Simulation summary

Calculations on a nanosheet of S3Sb6Se2Te4 (space group Cm, No. 8) (number of layers: 2) with HSE06+D3 yield an avg. NN distance r_NN of 2.796 angstrom, a distance between the outermost atomic planes of 17.41 angstrom and an average layer-to-layer distance of 10.06 angstrom. Calculations on a Si-for-P substitution (site 2 of 6) in As2Mo3P6W (space group Cm, No. 8) (substituted fraction x = 1/18) with r²SCAN yield a unit-cell parameter a of 11.38 angstrom, a lattice parameter b of 3.192 angstrom, a c-axis lattice parameter of 10.14 angstrom, a mean distance between the dopant and its 5 nearest neighbours of 2.473 angstrom and an atomic volume change ΔΩ/Ω_0 of 0.197 %. With PBEsol, we obtain for C2S2Ti3Zr (11-20) (space group P3m1, No. 156) (film thickness 8.1 Å) a workfunction of 3.62 eV. Calculations on Ni2B (space group I4/mcm) with PBEsol yield a N(E) within ~0.4 eV of E_F of 0.657 states/eV per atom. Calculations on Ag2S2Sr (0001) (space group P-3m1, No. 164) (film thickness 20.7 Å) with LDA yield a valence band maximum below the vacuum level of 4.96 eV. With HSE06, we obtain for CaNiO3 (space group I4/mcm, No. 140) a calculated band gap E_g of 0.00 eV. Calculations on an As-for-Te substitution in P2Pd7SnTe2 (space group I4/mmm, No. 139) (substituted fraction x = 1/4) with r²SCAN (remark: doubtful: the average over energy may be far from the value at the Fermi level itself, and can even change the other way) yield a N(E) within ~0.4 eV of E_F of 0.370 states/eV per atom. Calculations on an Al-for-Ge substitution in GeMo4Si2V (space group C2/c, No. 15) (substituted fraction x = 1/4) with HSE06 yield an energy of substitution of -0.36 eV. Calculations on the (110) surface of Ba4SbBr5 (space group C2/m) (14.2 Å film) with r²SCAN yield a valence band maximum below the vacuum level of 3.94 eV. Calculations on a neutral Al-on-Ti antisite (next to 2 Al, 4 Au and 6 Ti) in AlAu2Ti5 (space group I4/mmm, No. 139) (pure-element reservoirs, 32-atom supercell) with MACE-MPA-0 (machine-learned potential) yield a formation energy E_f of -0.06 eV. With WC, we obtain for Al3Ge2Mg3Pd (10-10) (space group P-62m, No. 189) (film thickness 11.7 Å) a workfunction of 3.87 eV. With r²SCAN, we obtain for a W-for-Au substitution in alpha-AuTi (substituted fraction x = 1/16) a N(E) within ~0.4 eV of E_F of 0.635 states/eV per atom. Calculations on AsFeK (space group P4/nmm, No. 129) with SCAN+rVV10 (remark: doubtful: it includes the strain energy of another functional's geometry) yield a heat of formation of -0.21 eV atom⁻¹. With r²SCAN, we obtain for hexagonal barium dibromide (10-10) (film thickness 21.9 Å) an electron affinity (EA) of 2.49 eV. Calculations on Cu2GaTi (space group Fm-3m, No. 225) with HSE06 (remark: doubtful: it includes the strain energy of another functional's geometry) yield a heat of formation of -0.25 eV atom⁻¹. Calculations on a neutral In-on-Sc antisite (12-fold site) in InO2Sc3 (space group Pmmn, No. 59) (calculated in a cell of 24 atoms) with r²SCAN yield a mean radial shift ⟨Δr⟩ of the defect's first neighbours (negative if inward) of 0.302 angstrom and a max. displacement of host atoms of 0.333 angstrom. Calculations on Sb substituting for W (site 3 of 3) in W3MoS2Te6 (space group Pmm2) (1 in 6) with r2SCAN+rVV10 yield a unit-cell parameter a of 3.472 angstrom, a lattice parameter b of 14.22 angstrom, a c-axis lattice parameter of 6.007 angstrom, a mean distance between the dopant and its 6 nearest neighbours of 2.958 angstrom and an atomic volume change ΔΩ/Ω_0 of 3.521 %. With LDA, we obtain for the (101) surface of AuGaSe2 (space group P42/m) (8.8 Å film) a valence band maximum below the vacuum level of 6.06 eV. With r²SCAN, we obtain for Cd2HgS3 (11-20) (space group P3m1, No. 156) (film thickness 6.2 Å) a calculated minimum direct energy gap of 1.742 eV. With r2SCAN+rVV10+SOC, we obtain for a neutral Cu interstitial in NbWS2Se2 (space group Cm) (24-atom cell, from the pure elements) (remark: doubtful: it includes the strain energy of another functional's geometry) a formation energy E_f of -0.36 eV. Calculations on a neutral Pt-on-Ca antisite in CaGa2Pt2 (space group P4/nmm, No. 129) (calculated in a cell of 30 atoms) with HSE12s yield a N(E) within ~0.4 eV of E_F of 0.327 states/eV per atom. With HSE06, we obtain for HfPt2 (100) (space group I4/mmm, No. 139) (film thickness 8.6 Å) a workfunction of 4.07 eV. With HSE06, we obtain for InIr2Mg (110) (space group Fm-3m, No. 225) (film thickness 6.7 Å) (remark: doubtful: it includes the strain energy of another functional's geometry) an E_surf of 1.87 J/m^2. Calculations on a film, in (001) orientation, of MoNi2 (~11 Å thick, outermost Ni replaced by Co) with LDA yield a calculated band gap E_g of 0.00 eV.